Simulation summary

r2SCAN meta-GGA gives a (100)-oriented surface of cubic Ti3VN4 (titanium vanadium nitride) (Pm-3m) (TiVN2 termination above Ti2N2) a vacuum work function of 2.99 eV. r2SCAN meta-GGA predicts that the orthorhombic Ca-Pd-In compound CaPdIn4(010) surface (Cmcm) (2 In termination above In) has a vacuum work function of 4.12 eV. r2SCAN meta-GGA gives the (001) surface of Ti2V2C3 (C2/m) (ending in V over C) a vacuum work function of 3.65 eV. r2SCAN meta-GGA predicts that the tetragonal Co-Ni compound Co5Ni4(110) surface (I4/mmm) (CoNi2 termination above 3 Co) has a vacuum work function of 4.59 eV. r2SCAN meta-GGA predicts that the (100) surface of Y3Co (Pnma) (ending in 2 Y over Co) has a vacuum work function of 2.91 eV. r2SCAN meta-GGA predicts that the orthorhombic Pt-Al compound Pt2Al(100) surface (Pnma) (Al termination above Pt) has a vacuum work function of 4.83 eV. r2SCAN meta-GGA gives the (110) surface of CaIn5O8 (F-43m) (ending in half a plane of O over half a plane of In, half a plane of O and CaIn3O4) a vacuum work function of 4.35 eV. r2SCAN meta-GGA gives the (10-11) surface of Mo2AlC (R3m) (ending in Mo over C) a vacuum work function of 3.61 eV.